Rh₄NiIn₅ (space group #123), (110) surface, film thickness 4.4 Å by PBEsol -> mean density of states in a window of roughly ±0.2 eV centred on EF 0.669 states/eV per atom
SrN (space group #12), (110) surface, film thickness 9.0 Å by PBEsol -> mean density of states in a window of roughly ±0.2 eV centred on EF 0.781 states/eV per atom
TiAl₃N₄ (space group #139), (100) surface, film thickness 6.2 Å by r2SCAN -> mean density of states in a window of roughly ±0.2 eV centred on EF 0.377 states/eV per atom
Mg₄Au₅Al (space group #123) by r2SCAN -> mean density of states in a window of roughly ±0.2 eV centred on EF 0.234 states/eV per atom
Ag₂Zn₃Ga₂ (space group #12), (100) surface, film thickness 4.3 Å by HSE06 (remark: doubtful) -> mean density of states in a window of roughly ±0.2 eV centred on EF 0.372 states/eV per atom
CuP₄ (space group #14) by LDA -> mean density of states in a window of roughly ±0.2 eV centred on EF 0.345 states/eV per atom
Zr2Zn3 (space group Fdd2), (100) surface, 4.6 Å film by r2SCAN -> mean density of states in a window of roughly ±0.2 eV centred on EF 0.854 states/eV per atom
Sc₂Au₆In (space group #12), (100) surface, film thickness 8.7 Å by mBEEF -> mean density of states in a window of roughly ±0.2 eV centred on EF 0.388 states/eV per atom
YGaGe (space group #156) by WC -> mean density of states in a window of roughly ±0.2 eV centred on EF 0.159 states/eV per atom, mean Fermi speed 5.443 10⁵ m/s
La5FeAg2, (010) film, about 12 Å thick (on the ordered crystal's own axes), with Ce for the outermost La by LDA -> mean density of states in a window of roughly ±0.2 eV centred on EF 1.783 states/eV per atom
Pd2Au3Sn2 (space group C2/m), (010) surface, 5.2 Å film by HSE12s -> mean density of states in a window of roughly ±0.2 eV centred on EF 0.395 states/eV per atom
Ag₃Sn₄ (space group #12), (001) surface, film thickness 11.1 Å by HSE06 -> mean density of states in a window of roughly ±0.2 eV centred on EF 0.294 states/eV per atom
HfPd₂Sn, (110)-oriented film, ~9 Å thick, outermost Hf replaced by Ti by r2SCAN -> mean density of states in a window of roughly ±0.2 eV centred on EF 0.697 states/eV per atom
TiCr₃Te₈ (space group #166), two-dimensional structure, 2 monolayers by TM -> mean density of states in a window of roughly ±0.2 eV centred on EF 0.392 states/eV per atom, electron spin polarization in an energy window around EF 42.20 %, max. atomic spin moment ms 2.809 μ_B
Ca3Al2Si2 (space group Immm), (010) surface, 6.7 Å film by HSE06 -> mean density of states in a window of roughly ±0.2 eV centred on EF 0.434 states/eV per atom
Zr₂NbAg, (110)-oriented film, ~7 Å thick, outermost Ag replaced by Cd by rMS-RPBEl -> mean density of states in a window of roughly ±0.2 eV centred on EF 1.203 states/eV per atom
TaO (space group #221), (110) surface, film thickness 6.9 Å by r2SCAN -> mean density of states in a window of roughly ±0.2 eV centred on EF 0.528 states/eV per atom
HfZrGa₂ (space group #119), (001) surface, film thickness 10.1 Å by HSE06 -> mean density of states in a window of roughly ±0.2 eV centred on EF 0.271 states/eV per atom
Zr₃Fe₂Rh (space group #123) by r2SCAN+rVV10 -> mean density of states in a window of roughly ±0.2 eV centred on EF 0.592 states/eV per atom, electron spin polarization in an energy window around EF 4.84 %, max. atomic spin moment ms 1.657 μ_B
Sc₂TeSe (space group #187), (112̄0) surface, film thickness 9.7 Å by HISS -> mean density of states in a window of roughly ±0.2 eV centred on EF 0.408 states/eV per atom
PtV₂Se₆ (space group #12), two-dimensional structure, number of layers: 1 by rVV10 -> mean density of states in a window of roughly ±0.2 eV centred on EF 0.343 states/eV per atom, electron spin polarization in an energy window around EF 44.91 %, max. atomic spin moment ms 1.158 μ_B
Zr₅NO₂ (space group #15), (110) surface, film thickness 9.8 Å by HSE06 -> mean density of states in a window of roughly ±0.2 eV centred on EF 0.442 states/eV per atom
La₂PdAs (space group #63), (110) surface, film thickness 8.1 Å by HSE06 -> mean density of states in a window of roughly ±0.2 eV centred on EF 0.566 states/eV per atom
Y2Ni3 (space group Cmce), (110) surface, 8.8 Å film by PBEsol -> mean density of states in a window of roughly ±0.2 eV centred on EF 0.820 states/eV per atom